1. α-cristobalite SiO2(101) surface with 4.9 single silanol groups/nm², reaction O-SnI3* + H2O → O-SnI2(OH)* + HI (co-reactant's ligand exchange; following O-H* + SnI4 → O-SnI3* + HI; the grafted Sn is bonded to one O of the surface), computational cell spanning 1.63 nm^2: rev-vdW-DF2//r²SCAN+rVV10 (remark: not checked against measurements) initial-state adsorption energy ΔE_ads (negative if energetically favourable) -0.70 eV, net energy change from isolated reactants to isolated products 0.66 eV, pre-desorption reaction energy E_rxn (vs. separated reactants) 0.26 eV, gaseous product desorption energy 0.40 eV